an interstitial O2 molecule in amorphous InGaZnO4, at a site beside a void where it rests at charge 0 as a triplet O2 molecule, with O bonded to In at 2.62 Å, and O bonded to no metal by HISS (remark: a learned potential made the glass; not checked against measurements, and a related check on crystals missed; one site in one model; includes a lasting rearrangement of the glass) -> effective correlation energy U 0.10 eV